Calculated properties

Na2TeBr3Cl3 in Cm / DFT-r2SCAN / formation energy -1.19 eV per atom
TiTaN in P4/mmm / DFT-r2SCAN / formation energy -1.22 eV per atom
AgNi in R-3m / DFT-HSE06 / formation energy 0.18 eV per atom
Cd2Zn2SeS3 in C2 / DFT (LDA) (remark: doubtful: it includes the strain energy of another functional's geometry) / formation energy -0.72 eV per atom
Ag2Y2SeS3 in Cm / DFT-r2SCAN / formation energy -1.54 eV per atom
GaIn4As3Bi2 in R3m / DFT-HSE06 / formation energy -0.21 eV per atom
WTiHfC2 in R3m / SevenNet-0 (machine-learned potential) / formation energy -0.63 eV per atom
Ni2Nb in Immm / WC (remark: doubtful: it includes the strain energy of another functional's geometry) / formation energy -0.25 eV per atom
MoBiN3 in Pmc21 / DFT (LDA) (remark: doubtful: it includes the strain energy of another functional's geometry) / formation energy -0.09 eV per atom
Al3Fe2Mn in P4/mmm / DFT-r2SCAN (remark: doubtful: it relaxed to a cell whose proportions differ from the given one's by over 8%) / formation energy -0.20 eV per atom
Ca2Ba2As2O in I4/mmm / DFT (LDA) (remark: doubtful: it includes the strain energy of another functional's geometry) / formation energy -1.86 eV per atom
AuLiO2 in Cmcm / DFT-PBEsol / formation energy -0.82 eV per atom
Au2MgSrSi2 in P-3m1 / DFT-HSE06 / formation energy -0.46 eV per atom
HgMgBe2Se4 in I-4 / PET-OMat-S (machine-learned potential) / formation energy -0.73 eV per atom
AlNiH6 in R-3 / RPA@PBEsol (remark: doubtful: it includes the strain energy of another functional's geometry) / formation energy 0.23 eV per atom
IrSrGe2 in R-3m / DFT-PBEsol / formation energy -0.55 eV per atom